Computed values

- polar orthorhombic (Pca21) Hf0.5Zr0.5O2 with Al on 6.25% of the cation sites and compensating vacancies on 1.56% of the O sites, (001) film at -1% biaxial strain, one quasi-random Hf15Zr15Al2O63 cell, single domain, axis 1 the long one and 3 along the polarization as counted from fluorite: LDA (remark: not checked against measurements) C44 75 GPa, C55 77 GPa, C66 120 GPa
- Si(110), with one H on each top Si atom, band of the bend of SiH bonded to three Si (6 modes per cell) at the reacting site before the step Si-H* + SiMe3(NMe2) → Si-SiMe3* + HNMe2, 1.3 nm² cell: rev-vdW-DF2 mean harmonic wavenumber weighted by IR intensity 603 cm⁻¹
- OH-terminated amorphous Al₂O₃ (7.2 OH nm⁻²), reaction O-[C3H9Si]* + MoO2Cl2 → O-MoO2Cl* + [C3H9Si]Cl at a full inhibitor layer of (diethylamino)trimethylsilane (bound by SiMe3(NEt2) + H* → SiC3H9* + C4H11N; 2.7 per nm²), less one molecule per cell,, 1.11 nm² cell, gas at 10 Pa: transition-state theory on optB88-vdW//r2SCAN+rVV10 (remark: not checked against measurements; one patch of a glass that a learned potential made; the slab has a lower form; with estimated vibrations) lg(r_net / s⁻¹) per site, competing pathways excluded, T = 250 °C -3.5, lg(r_net / s⁻¹) per site, competing pathways excluded, T = 400 °C -3.2, lg(r_net / s⁻¹) per site, competing pathways excluded, T = 550 °C -2.9
- Cu (Fm-3m), cleavage through a sheet of Mo on Cu sites in the (111) plane, 4.52 Mo per nm² or 1 per 4 primitive cells of the plane, neutral cell, cut between atomic planes 2.06 Å apart: r2SCAN (remark: not checked against measurements) ideal work of separation to form two relaxed surfaces 3.15 J/m²